compound & symmetry & method & volume per atom [Å³/atom] \\
\hline
Cu$_3$AsTe$_4$ & No. 31 & PBEsol & 26 \\
Ti$_3$Zr$_3$GeSi$_2$ & No. 189 & r2SCAN & 18 \\
In$_2$Al$_3$P$_2$Sb$_3$ & No. 44 & PBEsol & 27 \\
MgSrLiSiN$_3$ & No. 12 & PBEsol & 12 \\
Ca2Cd2P3 & C2/m & PET-OMAD-S (machine-learned potential) & 22 \\
Ta$_3$Ti$_2$Si$_4$ & No. 14 & PBEsol & 15 \\
GaNiSc$_2$ & No. 123 & r2SCAN & 17 \\
CuAg$_3$ & No. 194 & r2SCAN & 16 \\